Calculations on a freestanding NW (wire axis ∥ [10-10], D = 0.97 nm) of NbSi2 (#180) (modeled as a periodic Nb14Si28 cell of 42 atoms) with RPBE on rescaled r2SCAN geometries yield a g(EF), electronic density of states per atom at the Fermi level of 0.439 states/(eV atom).
Calculations on substitutional F on the O site complexed with substitutional Mg on the Hf site in polar orthorhombic HfO2 (#29) (lowest-energy structure taken separately for each charge) with DD-r2SCAN (remark: not checked against measurements) yield a relaxation volume at charge -3, Fermi level at the top of the valence band of 6.6 Å3, a V_rel (q = -3, EF = CBM) of 1.1 Å3, a linear strain dependence of the formation energy under in-plane biaxial tension on (001), defect charge -3, Fermi level pinned at the valence band edge of -1 meV/% and a dE_f/dε (uniaxial stress ∥ [100], tensile ε > 0, q = -3, EF = E_VBM) of 46 meV/%.
With HSE06, we obtain for Pb on Ta's site in ferroelectric LiTaO3 (R3c) (remark: a further charge may be stable; not checked against measurements) a most positive stable charge state of 3 e and a lowest charge state that is stable of -3 e.
Calculations on the reaction Se-Se + H2 → Se-H + H-Se of one molecule with one Se-Se bond in vitreous As2Se3 (at one 2.37 Å bond picked for a low product, with the attacked Se bonded to 1 Se and 1 As, and the leaving Se to 1 Se and 1 As at an angle of 97° to the bond, at the transition state) with r2SCAN+rVV10 (remark: a learned potential made the glass; other bonds change too) yield a partial-Hessian imaginary frequency (remaining host atoms fixed) of 313 1/cm, a distance between the attacked and leaving Se atoms of 3.67 angstrom, a r(Se_attacked–H_mol) for the molecule's attacking atom of 1.97 angstrom, a d(H_attacking–H_transferred) of 0.84 angstrom and a Se(leaving)–H(transferred) distance of 1.97 angstrom.
With r2SCAN+rVV10, we obtain for the 7-cation-layer free-standing (0001) slab of hexagonal wurtzite ZnO (P63mc) (2×2 supercell, 2 × (OH⁻ on the +P face, H⁺ on the −P face), 1 Mg_Zn per 36 Å² cell in the outermost +P cation layer) (remark: not checked against measurements; sensitive to the arrangement of H; the k-mesh can miss a band edge) an ionization potential E_vac − E_VBM at the positively polarized surface of 4.17 eV, an ionization energy of the negative polar surface of 4.71 eV, an Eea (positively polarised face) of 2.89 eV, an electron affinity E_vac − EC on the side with negative bound polarization charge of 3.42 eV and a calculated Eg (counting any surface states) of 1.29 eV.
Calculations on the reaction SiH4* + I* → SiH3* + HI* on Si-terminated Mo3Si(110) precovered with 5.9 I per nm² (1.35 nm² cell) with harmonic transition-state theory on rev-vdW-DF2 (remark: this method missed its lab check on clean surfaces' barriers; an adsorbed state may be short-lived) yield a log10 kb (s⁻¹ per site, unit coverages) at 300 °C of 6.1.
Calculations on a free-standing 0.83 nm diameter [100] nanowire of Ta2Si (I4/mcm) (21 atoms per repeat, as Ta14Si7, 300 K, current along the wire) with r2SCAN (remark: not checked against measurements; magnetic here, unlike the bulk, perhaps spuriously; functionals differ widely on its moments; another spin state competes; another spin state is nearly tied, and may conduct very differently) yield a ballistic electrical conductance for a chemical potential shift of -0.2 eV of 1.20 G₀, a ballistic electrical conductance for a chemical potential shift of -0.1 eV of 1.66 G₀, a ballistic electrical conductance for a chemical potential shift of +0.1 eV of 1.76 G₀ and a ballistic electrical conductance for a chemical potential shift of +0.2 eV of 1.03 G₀.
With HSE06 on r2SCAN geometries, we obtain for a Ga atom (bonded to 4 O at 1.80 to 1.94 Å) in non-crystalline Ga-Zn oxide of metal composition Ga:Zn = 5:1 (defect-free, melt-quenched sample 7) (remark: such values missed their lab check; a learned potential made the glass) a quadrupole interaction constant C_Q of the ⁷¹Ga nucleus of 25.7 MHz.
Calculations on a rutile TiO2/SnO2 (101) superlattice (1 and 3 cation planes in turn, stress-free, space group Pc, the ideal rutile cell's axes, single domain at 0 K and fixed strain) with PBEsol (remark: the same calculation in r2SCAN+rVV10 missed its lab check; undoped rutile TiO2 comes out much too soft) yield an average static permittivity ⟨εs⟩ of 22.2, a static εr normal to the layers of 15.4, a static dielectric constant along a of 21.2, a total (electronic + ionic) dielectric constant along b of 29.2 and a static εr along c of 16.2.
Calculations on Cd on Ga's site next to interstitial Li in wurtzite GaN (P63mc) (charge +1, spin 1/2, about Cs symmetry, nucleus: Ga with 4 N at 1.92 to 2.00 Å and 1 Li at 2.41 Å, 5.25 Å from the atom with the most spin, mean of 2 alike) with r2SCAN on HSE06 geometries yield a ⁶⁹Ga quadrupole coupling constant of 16.4 MHz and a spin-up minus spin-down electron count in the atom's Voronoi cell of 0.001 electrons.
Calculations on the aqueous cleavage of the Si-Si bond of Si(OH)-Si at a corner of a ten-atom cage cut from silicon and capped with H, as on a (111) face (a cluster model of silicon) by HF with H3O⁺ (associative mechanism, not the lowest pathway located, 3 additional explicit waters, preformed etchant complex at 1 mol/L) with PBE0-D3(BJ)/SMD//B3LYP-D4 (remark: this method missed its lab check) yield an effective activation Gibbs energy at 25 °C (maximum rise above the lowest preceding minimum, reactants included) of 118.2 kJ mol⁻¹.
With ωB97X-D3(BJ), we obtain for gaseous MgCp2(OH2) (name: aquabis(cyclopentadienyl)magnesium) a Hirshfeld partial charge on magnesium of 0.48 e, a least positive Hirshfeld charge on one cyclopentadienyl ligand of -0.33 e, a most positive Hirshfeld charge on one cyclopentadienyl ligand of -0.32 e and a q_Hirsh(H₂O) of 0.17 e.